First-principles data

[r2SCAN+U] LaZnFeSnO6 (space group No. 7): ratio of bulk modulus to shear modulus = 2.49, longitudinal wave velocity = 5.93 km s⁻¹, transverse speed of sound = 3.03 km s⁻¹, average sound velocity = 3.40 km s⁻¹, Debye temperature = 438 K, theoretical minimum κL = 1.2 W/m·K
[r2SCAN+rVV10] Ag2ScGaSe4 (space group I-4): ratio of bulk modulus to shear modulus = 5.48, longitudinal wave velocity = 3.71 km s⁻¹, transverse speed of sound = 1.42 km s⁻¹, average sound velocity = 1.61 km s⁻¹, Debye temperature = 162 K, theoretical minimum κL = 0.42 W/m·K
[r2SCAN+rVV10] AgZn2AlTe4 (silver zinc aluminum telluride) (space group No. 121): ratio of bulk modulus to shear modulus = 2.45, longitudinal wave velocity = 3.79 km s⁻¹, transverse speed of sound = 1.95 km s⁻¹, average sound velocity = 2.18 km s⁻¹, Debye temperature = 211 K, theoretical minimum κL = 0.45 W/m·K
[DFT (r2SCAN)] SrMn2Pt3 intermetallic (space group No. 191) (remark: metallic, and in good metals electrons carry most of the heat): ratio of bulk modulus to shear modulus = 2.07, longitudinal wave velocity = 4.16 km s⁻¹, transverse speed of sound = 2.25 km s⁻¹, average sound velocity = 2.52 km s⁻¹, Debye temperature = 282 K, theoretical minimum κL = 0.68 W/m·K
[DFT (r2SCAN)] Bi6IrO12 (space group R-3): ratio of bulk modulus to shear modulus = 2.89, longitudinal wave velocity = 3.44 km s⁻¹, transverse speed of sound = 1.67 km s⁻¹, average sound velocity = 1.88 km s⁻¹, Debye temperature = 226 K, theoretical minimum κL = 0.62 W/m·K
[DFT (r2SCAN)] Ca3AgIn3Si2 (space group P-62m) (remark: metallic, and in good metals electrons carry most of the heat): ratio of bulk modulus to shear modulus = 1.43, longitudinal wave velocity = 4.72 km s⁻¹, transverse speed of sound = 2.84 km s⁻¹, average sound velocity = 3.14 km s⁻¹, Debye temperature = 328 K, theoretical minimum κL = 0.71 W/m·K
[r2SCAN+U] Sr7LaFe8O24 (space group Pm-3m) (remark: metallic, and in good metals electrons carry most of the heat): ratio of bulk modulus to shear modulus = 1.69, longitudinal wave velocity = 7.27 km s⁻¹, transverse speed of sound = 4.18 km s⁻¹, average sound velocity = 4.64 km s⁻¹, Debye temperature = 612 K, theoretical minimum κL = 1.7 W/m·K
[DFT (r2SCAN)] NiCu2Zn intermetallic (space group No. 25) (remark: metallic, and in good metals electrons carry most of the heat): ratio of bulk modulus to shear modulus = 2.57, longitudinal wave velocity = 5.27 km s⁻¹, transverse speed of sound = 2.67 km s⁻¹, average sound velocity = 2.99 km s⁻¹, Debye temperature = 394 K, theoretical minimum κL = 1.2 W/m·K
[r2SCAN+U] Sr2Fe(PO4)3 (space group No. 15): ratio of bulk modulus to shear modulus = 1.67, longitudinal wave velocity = 5.61 km s⁻¹, transverse speed of sound = 3.24 km s⁻¹, average sound velocity = 3.59 km s⁻¹, Debye temperature = 457 K, theoretical minimum κL = 1.2 W/m·K
[DFT (r2SCAN)] SrCaZnP2 (strontium calcium zinc phosphide) (space group No. 36): ratio of bulk modulus to shear modulus = 1.52, longitudinal wave velocity = 5.32 km s⁻¹, transverse speed of sound = 3.15 km s⁻¹, average sound velocity = 3.49 km s⁻¹, Debye temperature = 364 K, theoretical minimum κL = 0.79 W/m·K
[DFT (r2SCAN)] Sr4Pd2Ga3 (space group C2/m) (remark: metallic, and in good metals electrons carry most of the heat): ratio of bulk modulus to shear modulus = 2.13, longitudinal wave velocity = 3.40 km s⁻¹, transverse speed of sound = 1.83 km s⁻¹, average sound velocity = 2.04 km s⁻¹, Debye temperature = 201 K, theoretical minimum κL = 0.43 W/m·K
[DFT (r2SCAN)] BaRu2Si2 (space group Fddd) (remark: metallic, and in good metals electrons carry most of the heat): ratio of bulk modulus to shear modulus = 2.35, longitudinal wave velocity = 5.30 km s⁻¹, transverse speed of sound = 2.76 km s⁻¹, average sound velocity = 3.09 km s⁻¹, Debye temperature = 337 K, theoretical minimum κL = 0.81 W/m·K